Calculated properties

Within PBE, the (112̄0) surface of ordered Hg₀.₅Zn₀.₅Se (space group R3m, no. 160) (8.5 Å film) is found to have an average distance from each atom to its closest neighbor of 2.496 Å, a separation of the film's two opposite outermost atomic planes of 7.139 Å and a minimum distance between any two atoms of 2.430 Å.

Within r2SCAN, an isolated sheet of ordered In₀.₇₅Ga₀.₂₅Te is found to have an average distance from each atom to its closest neighbor of 2.735 Å, a vertical distance between the top and bottom atoms of 5.522 Å, a length of lattice vector a of 4.271 Å, a lattice parameter b of 7.407 Å, an average distance from In to its 4 nearest neighbors of 2.816 Å and an average distance from Ga to its 4 nearest neighbors of 2.691 Å.

Within PBEsol, an isolated sheet of PdPtBr₂Cl₂ is found to have an average distance from each atom to its closest neighbor of 2.332 Å, a vertical distance between the top and bottom atoms of 5.181 Å, a length of lattice vector a of 6.427 Å, a lattice parameter b of 8.188 Å, an average distance from Cl to its 2 nearest neighbors of 2.289 Å and an average distance from Br to its 2 nearest neighbors of 2.430 Å.

The (111) surface of PdTe₂ (space group Pa3̄, no. 205) (3.8 Å film) was studied in PBEsol, where its average distance from each atom to its closest neighbor equals 2.835 Å, its separation of the film's two opposite outermost atomic planes equals 1.824 Å and its minimum distance between any two atoms equals 2.835 Å.

The (001) surface of Co (space group Fm3̄m, no. 225) (5.3 Å film) was studied in PBE, where its average distance from each atom to its closest neighbor equals 2.461 Å, its separation of the film's two opposite outermost atomic planes equals 3.440 Å and its minimum distance between any two atoms equals 2.461 Å.

The (112̄0) surface of ordered Ga₀.₈Al₀.₂P (space group R3m, no. 160) (7.6 Å film) was studied in LDA, where its average distance from each atom to its closest neighbor equals 2.314 Å, its separation of the film's two opposite outermost atomic planes equals 6.210 Å and its minimum distance between any two atoms equals 2.300 Å.

A (110) slab of NiFe (about 9 Å thick ({100} on the underlying cubic axes), with Cu for the outermost Fe) was studied in PBEsol, where its average distance from each atom to its closest neighbor equals 2.433 Å, its vertical distance between the top and bottom atoms equals 7.025 Å and its nearest-neighbour separation between a substitutional atom and the host film equals 2.477 Å.

The (010) surface of W₂MoGe₂Si₄ (space group C2/m, no. 12) (4.6 Å film) was studied in r2SCAN, where its average distance from each atom to its closest neighbor equals 2.513 Å, its separation of the film's two opposite outermost atomic planes equals 3.197 Å and its minimum distance between any two atoms equals 2.398 Å.

The (100) surface of Li₂AgCd (space group F4̄3m, no. 216) (6.9 Å film) was studied in PBEsol, where its average distance from each atom to its closest neighbor equals 2.700 Å, its separation of the film's two opposite outermost atomic planes equals 4.613 Å and its minimum distance between any two atoms equals 2.649 Å.

The (100) surface of TaNbAsP (space group Imm2, no. 44) (10.1 Å film) was studied in PBEsol, where its average distance from each atom to its closest neighbor equals 2.486 Å, its separation of the film's two opposite outermost atomic planes equals 8.726 Å and its minimum distance between any two atoms equals 2.359 Å.

The (100) surface of HfTiN (space group Pmn2₁, no. 31) (6.3 Å film) was studied in PBE, where its average distance from each atom to its closest neighbor equals 2.040 Å, its separation of the film's two opposite outermost atomic planes equals 4.619 Å and its minimum distance between any two atoms equals 1.912 Å.

The (100) surface of MnP-type PtGe (space group Pnma, no. 62) (5.7 Å film) was studied in PBEsol, where its average distance from each atom to its closest neighbor equals 2.479 Å, its separation of the film's two opposite outermost atomic planes equals 4.821 Å and its minimum distance between any two atoms equals 2.476 Å.

Within PBE, the (001) surface of Th2S3-type Ti₂O₃ (8.2 Å film) is found to have an average distance from each atom to its closest neighbor of 1.956 Å, a separation of the film's two opposite outermost atomic planes of 7.386 Å and a minimum distance between any two atoms of 1.846 Å.

Within PBEsol, the (001) surface of CsSeO4 (space group I41/amd) (10.9 Å film) is found to have an average distance from each atom to its closest neighbor of 1.894 Å, a separation of the film's two opposite outermost atomic planes of 9.095 Å and a minimum distance between any two atoms of 1.657 Å.

The (100) surface of IrCoNiSi6 (space group I4mm) (3.9 Å film) was studied in PBE, where its average distance from each atom to its closest neighbor equals 2.320 Å, its separation of the film's two opposite outermost atomic planes equals 2.942 Å and its minimum distance between any two atoms equals 2.274 Å.

Within PBE, the (110) surface of CuInTe₂ (space group I4̄2d, no. 122) (8.9 Å film) is found to have an average distance from each atom to its closest neighbor of 2.621 Å, a separation of the film's two opposite outermost atomic planes of 7.099 Å and a minimum distance between any two atoms of 2.517 Å.

The (110) surface of fcc Ni (7.3 Å film) was studied in PBEsol, where its average distance from each atom to its closest neighbor equals 2.364 Å, its separation of the film's two opposite outermost atomic planes equals 5.925 Å and its minimum distance between any two atoms equals 2.351 Å.

The (001) surface of WMo₂ (space group Fmmm, no. 69) (6.7 Å film) was studied in PBEsol, where its average distance from each atom to its closest neighbor equals 2.656 Å, its separation of the film's two opposite outermost atomic planes equals 4.286 Å and its minimum distance between any two atoms equals 2.656 Å.

Within PBEsol, the (110) surface of fluorite-type Al₂Cu (8.1 Å film) is found to have an average distance from each atom to its closest neighbor of 2.485 Å, a separation of the film's two opposite outermost atomic planes of 6.150 Å and a minimum distance between any two atoms of 2.479 Å.

The (110) surface of LiNiAl₂ (space group Fm3̄m, no. 225) (6.2 Å film) was studied in PBE, where its average distance from each atom to its closest neighbor equals 2.530 Å, its separation of the film's two opposite outermost atomic planes equals 5.899 Å and its minimum distance between any two atoms equals 2.474 Å.

Within PBEsol, the (101) surface of W₂B (space group I4/mcm, no. 140) (3.6 Å film) is found to have an average distance from each atom to its closest neighbor of 2.163 Å, a separation of the film's two opposite outermost atomic planes of 2.102 Å and a minimum distance between any two atoms of 1.951 Å.

The (110) surface of PtNi₄Al₅ (space group P4/mmm, no. 123) (4.1 Å film) was studied in PBEsol, where its average distance from each atom to its closest neighbor equals 2.456 Å, its separation of the film's two opposite outermost atomic planes equals 2.216 Å and its minimum distance between any two atoms equals 2.434 Å.

Within PBEsol, the (010) surface of brookite TiO₂ (space group Pbca, no. 61) (13.8 Å film) is found to have an average distance from each atom to its closest neighbor of 1.862 Å, a separation of the film's two opposite outermost atomic planes of 13.36 Å and a minimum distance between any two atoms of 1.781 Å.

Within PBEsol, the (001) surface of Fe (space group Fm3̄m, no. 225) (5.1 Å film) (remark: doubtful) is found to have an average distance from each atom to its closest neighbor of 2.382 Å, a separation of the film's two opposite outermost atomic planes of 3.316 Å and a minimum distance between any two atoms of 2.382 Å.